DFT results

Calculations on Na2CuMgBr5 (Cmc2_1, No. 36) with r2SCAN+rVV10 yield a nearest neighbours (Cu–Br) of 2.36 Å, a nearest neighbours (Mg–Br) of 2.62 Å and a nearest neighbours (Na–Br) of 2.94 Å.
With r2SCAN+rVV10, we obtain for C7H12Cl3CuNO (P-1) a nearest neighbours (H–Cl) of 2.16 Å.
Calculations on Nb2RuB2 (P4/mbm, No. 127) with DFT (r2SCAN) yield a nearest neighbours (B–B) of 1.88 Å, a nearest neighbours (Ru–B) of 2.36 Å and a nearest neighbours (Nb–B) of 2.45 Å.
With r2SCAN+rVV10, we obtain for Sr2CaZn2Ge2 (R-3m, No. 166) a nearest neighbours (Zn–Ge) of 2.47 Å, a nearest neighbours (Ca–Zn) of 3.20 Å and a nearest neighbours (Sr–Ge) of 3.30 Å.
Calculations on ZrPd6Pt2 (P4_2/mnm, No. 136) with DFT (r2SCAN) yield a nearest neighbours (Pd–Pd) of 2.79 Å, a nearest neighbours (Pd–Pt) of 2.79 Å and a nearest neighbours (Zr–Pd) of 2.79 Å.
Calculations on YNiSn3 (Pbcm) with DFT (r2SCAN) yield a nearest neighbours (Ni–Sn) of 2.60 Å, a nearest neighbours (Sn–Sn) of 2.98 Å and a nearest neighbours (Y–Sn) of 3.16 Å.
Calculations on Li9Al4 (C2/m, No. 12) with DFT (r2SCAN) yield a nearest neighbours (Al–Al) of 2.68 Å, a nearest neighbours (Li–Li) of 2.68 Å and a nearest neighbours (Li–Al) of 2.71 Å.
With DFT (r2SCAN), we obtain for Nb2RhAu (P4/mmm, No. 123) a nearest neighbours (Nb–Nb) of 2.81 Å and a nearest neighbours (Rh–Au) of 2.81 Å.
With DFT (r2SCAN), we obtain for BaSrSn (F-43m, No. 216) a nearest neighbours (Ba–Sn) of 3.57 Å and a nearest neighbours (Sr–Sn) of 3.57 Å.
With r2SCAN+U, we obtain for AgCoIrO6 (P-31c, No. 163) a nearest neighbours (Co–O) of 1.87 Å, a nearest neighbours (Ir–O) of 1.90 Å and a nearest neighbours (Ag–O) of 2.24 Å.
With DFT (r2SCAN), we obtain for LaYW2C3 (Cm) a nearest neighbours (W–C) of 2.04 Å, a nearest neighbours (Y–C) of 2.45 Å and a nearest neighbours (La–C) of 2.59 Å.
Calculations on LaRu (P63/mmc) with DFT (r2SCAN) yield a nearest neighbours (Ru–Ru) of 2.42 Å and a nearest neighbours (La–Ru) of 3.09 Å.
Calculations on Ta4Ru5Sn (P4/mmm, No. 123) with DFT (r2SCAN) yield a nearest neighbours (Ta–Ru) of 2.73 Å and a nearest neighbours (Ru–Sn) of 2.78 Å.
Calculations on Fr2VAs2 (Ibam, No. 72) with r2SCAN+rVV10 yield a nearest neighbours (V–As) of 2.42 Å and a nearest neighbours (Fr–As) of 3.63 Å.
With DFT (r2SCAN), we obtain for CmPt2 (Fd-3m, No. 227) a nearest neighbours (Pt–Pt) of 2.72 Å and a nearest neighbours (Cm–Pt) of 3.19 Å.
With DFT (r2SCAN), we obtain for Ba3Ca2Mg7 (R-3m, No. 166) a nearest neighbours (Mg–Mg) of 3.22 Å, a nearest neighbours (Ca–Mg) of 3.38 Å, a nearest neighbours (Ba–Mg) of 3.77 Å and a nearest neighbours (Ba–Ca) of 3.90 Å.